crystal  space group  theory  formation enthalpy [eV/atom]
MnHf₂₉N₄₀  C2/m  DFT (r2SCAN)  -1.81
Nb2PdS6  C2/m  r²SCAN+rVV10  -0.97
MgAl2ZrN4  R-3m  DFT (r2SCAN)  -1.44
Rh₂Ir₅Sn₆Po₂  P-3m1  DFT (r2SCAN)  -0.27
RbTlAt₄  I4mm  r²SCAN+rVV10  -0.69
CaY₄Sb₄Te  I4/m  DFT (r2SCAN)  -1.47
V₄Mo₃Tc  R-3m  DFT (r2SCAN)  -0.22
Mg₃WN₄  Cm  hybrid DFT (HSE06)  -0.88
GdSn₂TaV₈O₂₈  P-1  r²SCANh  -2.56
Pt2Mo-type VNi₂  -  DFT (r2SCAN)  -0.23
Ge₃W₂MoO₁₂  C2/m  r²SCAN+rVV10  -2.01
Li2AgMn2SiTe6  C2  DFT (r2SCAN)  -0.49